According to PBE+D3(BJ), Sn3SiO8 in Pmm2, No. 25 (remark: doubtful: it includes the strain energy of another functional's geometry) has an energy relative to the ordered Immm structure of 22.57 meV atom⁻¹.